DFT (r2SCAN) gives ScMg2In4 in Cmmm a resistivity × MFP, worst axis of 20.9 ×10⁻¹⁶ Ω m².

DFT (r2SCAN) predicts that δ-Ga in R3̄m, No. 166 has a resistivity × MFP, worst axis of 11.6 ×10⁻¹⁶ Ω m².

DFT (r2SCAN) predicts that YPt2In2 in P-3m1 has a resistivity × MFP, worst axis of 24.2 ×10⁻¹⁶ Ω m².

DFT (r2SCAN) predicts that Ni₂Rh₇Ru₂ in P1̄, No. 2 has a resistivity × MFP, worst axis of 9.72 ×10⁻¹⁶ Ω m² and a charge-current spin polarization P_j of -26 %.

DFT (r2SCAN) gives Pt₉Sc₂Sr in R3̄m, No. 166 a resistivity × MFP, worst axis of 23.3 ×10⁻¹⁶ Ω m².

DFT (r2SCAN) gives BGeZr₃ in Cmcm, No. 63 a resistivity × MFP, worst axis of 30.8 ×10⁻¹⁶ Ω m².

DFT (r2SCAN) predicts that NbRu₃Ta₂ in Pmma, No. 51 has a resistivity × MFP, worst axis of 33.3 ×10⁻¹⁶ Ω m².

DFT (r2SCAN) gives NNiSc₃ in Cmcm, No. 63 a resistivity × MFP, worst axis of 35.7 ×10⁻¹⁶ Ω m² and a charge-current spin polarization P_j of 21 %.

DFT (r2SCAN) gives Nb₂SbZr in Cmcm, No. 63 a resistivity × MFP, worst axis of 55.9 ×10⁻¹⁶ Ω m².

DFT (r2SCAN) predicts that Ge₂LiPtY in I4̄m2, No. 119 has a resistivity × MFP, worst axis of 19.1 ×10⁻¹⁶ Ω m².

DFT (r2SCAN) gives B₂C₂Sc in Pbam, No. 55 a resistivity × MFP, worst axis of 23.1 ×10⁻¹⁶ Ω m².

DFT (r2SCAN) gives Ba₂Ir₃RhSb₄ in P4̄m2, No. 115 a resistivity × MFP, worst axis of 80.6 ×10⁻¹⁶ Ω m² and a charge-current spin polarization P_j of 7 %.

DFT (r2SCAN) gives In₆Pd₅Pt in Cmmm, No. 65 a resistivity × MFP, worst axis of 11.2 ×10⁻¹⁶ Ω m².

DFT (r2SCAN) predicts that Ag2Zn4Al in R-3m has a resistivity × MFP, worst axis of 11.3 ×10⁻¹⁶ Ω m².

r²SCAN+U predicts that EuCrF5 in P21/c has a resistivity × MFP, worst axis of 250 ×10⁻¹⁶ Ω m² and a charge-current spin polarization P_j of 100 %.

DFT (r2SCAN) gives Ga₃PtY₂ in Fmmm, No. 69 a resistivity × MFP, worst axis of 33.4 ×10⁻¹⁶ Ω m².